scalar-relativistic CCSD(T) gives a free pair of neutral argon and xenon atoms (collision: head-on, energy: CM frame, electronic state: lowest found) (remark: the same calculation in r2SCAN missed its lab check on noble gases' repulsion below 80 eV) a distance of closest approach at 1 eV of 2.711 Å, a distance of closest approach at 3 eV of 2.372 Å, a distance of closest approach at 10 eV of 1.967 Å, a distance of closest approach at 30 eV of 1.569 Å, a distance of closest approach at 100 eV of 1.189 Å and a distance of closest approach at 300 eV of 0.875 Å.
r²SCAN predicts that polar orthorhombic (Pca21) Hf$_{0.5}$Zr$_{0.5}$O$_{2}$ with Gd on 3.12% of the cation sites and F on 1.56% of the anion sites (fully relaxed, one Zr$_{16}$Hf$_{15}$GdO$_{63}$F SQS, uniform shift-across (SA) switching path through Pbcm, O passing through the cation planes) (remark: not checked against measurements) has a ferroelectric switching barrier of 156.0 meV per formula unit, an end-point energy difference of the switching path (final minus initial) at fixed dopant arrangement of 0.5 meV per formula unit and a half of the polarisation reversal 2P_s along the c-axis of 67.5 μC/cm².